Simulation summary

antifluorite rubidium sulfide [Fm-3m], I_S defect, 25% I-doped
functional: B3LYP
remark: doubtful: the moment doesn't fit the electron count, so bands are partly filled on this k-mesh
calculated widest gap near the Fermi level: 2.081 eV
calculated gap between filled and empty levels: 0.000 eV
net spin moment of the cell: 0.750 μB
largest spin moment on one atom: 0.013 μB

cubic Mg3P2 (magnesium phosphide) [Pn-3m], (111) surface, 10.4 Å thick layer
functional: PBE+D3
electron affinity: 2.62 eV

Mo2S3Se [P2/m], sheet, 2 layers
functional: HSE06@PBE
ionization energy: 5.82 eV

tetragonal GeCu2O4 [I-42m]
functional: PBE
volume: 12.4 Å³ per atom

hexagonal molybdenum vanadium sulfide (MoVS4) [P-6m2], Vac_V^0 defect, calculated in a cell of 24 atoms
functional: LDA
density of states within about 0.4 eV of the Fermi level: 0.296 states/eV per atom

trigonal indium gallium aluminum phosphide (In2GaAlP4) [P3m1], (11-20) surface, 10.1 Å thick layer
functional: PBE
surface energy: 0.54 J/m²

BN, neutral N-on-B antisite in a sheet, 32-atom cell
functional: HSE06
remark: doubtful
ionization energy: 5.30 eV

chalcopyrite SnMgAs2
functional: r²SCAN
formation energy: -0.42 eV per atom

monoclinic indium aluminum oxide (InAlO3) [Cm]
functional: SevenNet-l3i5 (machine-learned potential)
volume: 11.8 Å³ per atom

trigonal ZrSe2 (zirconium diselenide) [P-3m1], Sb_Se defect, doped at 1 in 18, biaxially strained by +0.75% in the (0001) plane
functional: PBE+D3(BJ)
remark: doubtful
substitution energy: 2.24 eV

rhombohedral zinc scandium gallium oxide (ZnScGaO4) [R3m], V_Ga^0 defect, calculated in a cell of 28 atoms
functional: PBEsol
net spin moment of the cell: 3.001 μB
largest spin moment on one atom: 0.288 μB

Ti2Ru2IrRhAl2 [I4mm]
functional: PET-MAD-S 1.6 (machine-learned potential)
formation energy: -0.98 eV per atom

monoclinic TiHfGe2Si2 [C2]
functional: r²SCAN
density of states within about 0.4 eV of the Fermi level: 0.321 states/eV per atom

trigonal cobalt nickel silicide (CoNi2Si6) [P-3m1], (10-10) surface, 6.6 Å thick layer
functional: PBE
surface energy: 1.57 J/m²

SnGeSeS, 2D sheet
functional: rev-vdW-DF2
mean distance to the nearest neighbour: 2.562 Å
height between the outermost atoms: 8.477 Å
lattice constant a: 3.928 Å
lattice constant b: 4.483 Å
mean distance from Se to its 3 nearest neighbours: 2.711 Å
mean distance from S to its 3 nearest neighbours: 2.561 Å

tetragonal ZrGeO4 (zirconium germanate) [I41/a], (001) surface, 8.0 Å thick layer
functional: PET-OMAD-S (machine-learned potential)
surface energy: 1.06 J/m²

TiCu2 [Cmcm], (001) surface, 10.9 Å film
functional: WC
density of states within about 0.2 eV of the Fermi level: 0.702 states/eV per atom

tetragonal palladium nickel germanide (PdNiGe) [P4/nmm], (100) surface, 9.0 Å thick layer
functional: r²SCAN
density of states within about 0.2 eV of the Fermi level: 0.309 states/eV per atom

In4AsP3 [P-43m], neutral In-on-As antisite, 32-atom cell
functional: HSE06
remark: doubtful: the run may have ended in a false, metastable or unconverged electronic or spin state
calculated widest gap near the Fermi level: 0.459 eV
net spin moment of the cell: 0.231 μB
largest spin moment on one atom: 0.035 μB

NaSbTeSe [P2/m]
functional: PBEsol
volume: 28.3 Å³ per atom

orthorhombic intermetallic Co2Pd3PtNi2 [Amm2]
functional: PET-OMat-S (machine-learned potential)
shear modulus (Hill average): 80.17 GPa
Young's modulus (Hill average): 206.1 GPa
highest zone-centre vibration of the computed cell: 243.2 cm⁻¹
energy of mixing from CoPt2Ni and CoPd2Ni in the Cmmm structure: -6.270 meV/atom
Poisson's ratio (Hill average): 0.286
longitudinal speed of sound in a polycrystal: 4.770 km/s

β-lithium phosphate [Pmn21], S_O defect (site 2 of 3), 1-in-16 replacement
functional: r²SCAN
substitution energy: 4.02 eV

monoclinic Ge2STe (010) surface [Cm], 8.0 Å thick layer
functional: PBE0@PBE
calculated smallest direct gap: 1.878 eV

monoclinic Sn4MgSe3Te2 [Cm]
functional: mBJ
remark: doubtful
electron effective mass: 0.24 electron masses